DFT results

compound  space group  functional  result
OsICl₆  C2/m, No. 12  r2SCAN+rVV10  field gradient Vzz (I) 194 ×10²¹ V/m²; field gradient's asymmetry (I) 0.05; quadrupole coupling size (I) 3223 MHz; highest NQR line (I) 966 MHz
yttrium rhodium boride (Y$_{3}$RhB$_{7}$)  Cmcm  DFT-r2SCAN  field gradient Vzz (Rh) -2.10 ×10²¹ V/m²; field gradient's asymmetry (Rh) 0.08
Sr$_{4}$BiO(PO$_{4}$)$_{3}$  P2$_{1}$/m  DFT-r2SCAN  field gradient Vzz (Bi) -106 ×10²¹ V/m²; field gradient's asymmetry (Bi) 0.00; quadrupole coupling size (Bi) 1077 MHz; highest NQR line (Bi) 180 MHz
potassium scandium chromium selenide (K$_{3}$ScCr$_{2}$Se$_{6}$)  C2/m  DFT-r2SCAN  field gradient Vzz (Sc) 0.99 ×10²¹ V/m²; field gradient's asymmetry (Sc) 0.09; quadrupole coupling size (Sc) 5.27 MHz; highest NQR line (Sc) 1.13 MHz; field gradient Vzz (Cr) 0.122 ×10²¹ V/m²; field gradient's asymmetry (Cr) 0.23
Ca3ScTa3N8  R-3m  DFT-r2SCAN  field gradient Vzz (Ca) -3.16 ×10²¹ V/m²; field gradient's asymmetry (Ca) 0.39; quadrupole coupling size (Ca) 3.12 MHz; highest NQR line (Ca) 0.658 MHz; field gradient Vzz (Sc) 1.33 ×10²¹ V/m²; field gradient's asymmetry (Sc) 0.00
sodium indium iodide (NaIn$_{5}$I$_{6}$)  C2/m  r2SCAN+rVV10  field gradient Vzz (Na) 0.26 ×10²¹ V/m²; field gradient's asymmetry (Na) 0.11; quadrupole coupling size (Na) 0.645 MHz; highest NQR line (Na) 0.323 MHz
intermetallic CaAg$_{3}$In$_{2}$  C2/m  DFT-r2SCAN  field gradient Vzz (Ca) 0.96 ×10²¹ V/m²; field gradient's asymmetry (Ca) 0.09; quadrupole coupling size (Ca) 0.946 MHz; highest NQR line (Ca) 0.203 MHz
rubidium cobalt plutonium chloride (RbCoPuCl$_{6}$)  P312  r2SCAN+U  field gradient Vzz (Rb) -2.49 ×10²¹ V/m²; field gradient's asymmetry (Rb) 0.08; quadrupole coupling size (Rb) 8.04 MHz; highest NQR line (Rb) 4.02 MHz; field gradient Vzz (Co) 7.97 ×10²¹ V/m²; field gradient's asymmetry (Co) 0.04
intermetallic CoPt$_{5}$  Cmmm  DFT-r2SCAN  field gradient Vzz (Co) -2.32 ×10²¹ V/m²; field gradient's asymmetry (Co) 0.84; quadrupole coupling size (Co) 23.6 MHz; highest NQR line (Co) 4.67 MHz
Rb2NaLi2ReO6  C2/m  DFT-r2SCAN  field gradient Vzz (Re) 7.36 ×10²¹ V/m²; field gradient's asymmetry (Re) 0.81; quadrupole coupling size (Re) 345 MHz; highest NQR line (Re) 94.3 MHz
intermetallic La$_{8}$CoRuPd$_{2}$  P2/m  DFT-r2SCAN  field gradient Vzz (Co) 10.0 ×10²¹ V/m²; field gradient's asymmetry (Co) 0.05; quadrupole coupling size (Co) 102 MHz; highest NQR line (Co) 21.9 MHz; field gradient Vzz (Ru) -4.01 ×10²¹ V/m²; field gradient's asymmetry (Ru) 0.18
LaMgInSn  Pmmm  DFT-r2SCAN  field gradient Vzz (Sn) 20.2 ×10²¹ V/m²; field gradient's asymmetry (Sn) 0.53